Simulation summary

* Li2Bi2O2SSe (space group P4mm): vdW-DF2 ΔH_f -1.26 eV/atom
* Mg2ScPd3 (space group P4/mmm): r2SCAN meta-GGA ΔH_f -0.80 eV/atom